Simulation summary

- Sn₂SrBa₂O₇ (space group I4/mmm, tetragonal): r²SCAN cell volume per atom 15.1 Å^3/atom
- NiSbF5 (space group P-1): r²SCAN+U root-mean-square displacement of Ni along one axis at 0 K 0.043 Å, root-mean-square displacement of Sb along one axis at 0 K 0.041 Å, root-mean-square displacement of F along one axis at 0 K 0.067 Å